Computed values

Compound	Space group	Theory	Remark	Formation energy from the elements [eV/atom]	lab value
BaH₂O₇Cl₂	C2/c	r²SCAN+D4	-	-0.96	formation enthalpy = -1066 kJ/mol (298.15 K)
HfIrCuAl	F-43m	hybrid DFT (HSE06)	doubtful: it includes the strain energy of another functional's geometry	-0.75	-
In₂AlPSbAs	Pm	PET-OMAD-S (machine-learned potential)	-	-0.19	-
YErNi₆Si₄	P6/mmm	DFT (PBEsol)	not the ground state	-0.77	-
ordered VCoSi₀.₇₅Ge₀.₂₅	P-43m	DFT (PBEsol)	-	-0.57	-
BaSrIn	F-43m	hybrid DFT (HSE06)	doubtful: it includes the strain energy of another functional's geometry	-0.25	-
MoMnGaC	P-3m1	DFT (LDA)	doubtful: it includes the strain energy of another functional's geometry	-0.17	-
Ti₂RhSi₂	P4/mbm	hybrid DFT (HSE06)	doubtful: it includes the strain energy of another functional's geometry	-1.03	-